gaseous MoCl(NCMe)2, name: bis(acetonitrile)chloromolybdenum by binary-encounter-Bethe (BEB) theory on Hartree-Fock orbitals with an ωB97M-V threshold (remark: not checked against measurements) → electron-impact ionization rate coefficient (Maxwellian electrons, kT = 2 eV) 5.2e-16 m³/s, electron-impact ionization rate coefficient (Maxwellian electrons, kT = 3 eV) 3.8e-15 m³/s, electron-impact ionization rate coefficient (Maxwellian electrons, kT = 5 eV) 2.4e-14 m³/s, electron-impact ionization rate coefficient (Maxwellian electrons, kT = 10 eV) 1.3e-13 m³/s
gaseous MoCl4(NCMe)2, name: bis(acetonitrile)tetrachloromolybdenum by binary-encounter-Bethe (BEB) theory on Hartree-Fock orbitals with an ωB97M-V threshold (remark: not checked against measurements; its ionization threshold is unsure) → electron-impact ionization rate coefficient (Maxwellian electrons, kT = 2 eV) 9.9e-16 m³/s